Simulation summary

rhombohedral AsGa3N4 (R3m) was studied in r2SCAN, where its lowest optical phonon frequency at Γ (imaginary shown as negative) equals -60.70 cm^-1.
Within HSE12, trigonal cobalt gallium germanide Co2Ga2Ge (P-3m1) is found to have a lowest optical phonon frequency at Γ (imaginary shown as negative) of 150.9 cm^-1.
Within rVV10, trigonal HfPt2S5Se (P3m1) is found to have a lowest optical phonon frequency at Γ (imaginary shown as negative) of 23.98 cm^-1.
orthorhombic Cs-Cu-Ag compound Cs4Cu3Ag (Pmm2) (under biaxial strain of +2% in the (001) plane, other dimensions fixed) was studied in PET-OMat-S (machine-learned potential), where its lowest optical phonon frequency at Γ (imaginary shown as negative) equals 17.50 cm^-1.
Within PET-MAD-S 1.6 (machine-learned potential), ZrSi2C3 (Imm2) is found to have a lowest optical phonon frequency at Γ (imaginary shown as negative) of 184.8 cm^-1.
Within HSE06, rhombohedral Pb4Se2Te3Zn (R3m) is found to have a lowest optical phonon frequency at Γ (imaginary shown as negative) of -28.45 cm^-1.
Within HSE06, trigonal BrMgO6Tl (P312) is found to have a lowest optical phonon frequency at Γ (imaginary shown as negative) of 90.78 cm^-1.
YCrF6 (R-3) (-1.5% biaxial strain in the (0001) plane) was studied in HSE06, where its lowest optical phonon frequency at Γ (imaginary shown as negative) equals 41.69 cm^-1.